Simulation summary

compound	space group	theory	remark	result
Ba<sub>2</sub>MnTeO<sub>6</sub>	Fm-3m, no. 225	DFT (r2SCAN)	-	mean spins with what they induce (Mn) 4.94 μB
Zr<sub>5</sub>MnRu<sub>4</sub>	P4/mmm, no. 123	DFT (r2SCAN)	-	mean spins with what they induce (Mn) 2.26 μB
SrMnN<sub>2</sub>	P2<sub>1</sub>/c, no. 14	DFT (r2SCAN)	-	mean spins with what they induce (Mn) 2.3 μB
manganese(II) sulfate (MnSO<sub>4</sub>)	F-43m, no. 216	r²SCAN+U	-	mean spins with what they induce (Mn) 5 μB
CsLiMoBr<sub>6</sub>	C2, no. 5	r²SCAN+U+rVV10	-	mean spins with what they induce (Mo) 2 μB
trigonal VSnTlI6	P312	r²SCAN+U+rVV10	-	mean spins with what they induce (V) 2 μB
KGd2CuS4	Cmcm	DFT (r2SCAN)	-	mean spins with what they induce (Gd) 7 μB
In<sub>6</sub>ReO<sub>12</sub>	R-3, no. 148	DFT (r2SCAN)	-	mean spins with what they induce (Re) 1 μB
GeMoO<sub>4</sub>	I4<sub>1</sub>md, no. 109	r²SCAN+U	-	mean spins with what they induce (Mo) 2 μB
Li<sub>6</sub>FeN<sub>4</sub>	P4<sub>2</sub>/nmc, no. 137	DFT (r2SCAN)	-	mean spins with what they induce (Fe) 2 μB
double perovskite LiLa<sub>2</sub>ReO<sub>6</sub>	-	DFT (r2SCAN)	-	mean spins with what they induce (Re) 2 μB
C<sub>2</sub>H<sub>3</sub>MnN<sub>9</sub>O	P2<sub>1</sub>/c, no. 14	r²SCAN+rVV10	-	mean spins with what they induce (Mn) 5 μB
SrMn<sub>2</sub>AsP	I4mm, no. 107	DFT (r2SCAN)	-	mean spins with what they induce (Mn) 4.32 μB
CrHfF<sub>6</sub>	I4/mmm, no. 139	r²SCAN+U	Some of its fitted couplings may be false, so none of these values can be relied on	mean spins with what they induce (Cr) 4 μB
Cs<sub>2</sub>EuCl<sub>4</sub>	I4/mmm, no. 139	r²SCAN+U	-	mean spins with what they induce (Eu) 6.96 μB
VTe3	Cmcm	DFT (r2SCAN)	-	mean spins with what they induce (V) 0.69 μB